Calculated properties

- MnP-type ZrTe: r²SCAN d_max from Te to its first coordination shell 3.095 Å
- monoclinic Ga₂As₂Se₃Te₃ in P2/m, +1% strain applied along the [010] axis: r²SCAN d_max from Te to its first coordination shell 2.917 Å, average lateral strain -0.373 %
- orthorhombic La₂BiTe in Cmme: r²SCAN d_max from Te to its first coordination shell 3.304 Å
- Ta2Te3 in C2/m, +0.5% biaxial strain in the (001) plane: r2SCAN+D3(BJ) d_max from Te to its first coordination shell 2.894 Å, out-of-plane strain ε_⊥ for the (001) orientation -0.108 %
- W4Se5Te3 in Cm, +1.2% uniaxial strain along [010]: r2SCAN+D3(BJ) d_max from Te to its first coordination shell 2.719 Å, average lateral strain -0.217 %
- monoclinic HgZn₄S₂Te₃ in Cm, (001) biaxial strain, ε = -0.75%: HSE d_max from Te to its first coordination shell 2.807 Å, out-of-plane strain ε_⊥ for the (001) orientation 0.727 %
- orthorhombic PbSn₂ZnTe₄ in Pmm2, pressurized to 1.5 GPa: r²SCAN (remark: doubtful: two programs disagree under PBEsol) d_max from Te to its first coordination shell 3.286 Å
- monoclinic BiSbSeTe₂ in C2, pressurized to 2 GPa: GGA-PBEsol (remark: doubtful: the k-mesh, or the interpolation on it, may be too coarse) d_max from Te to its first coordination shell 3.063 Å, relative volume variation -7.944 %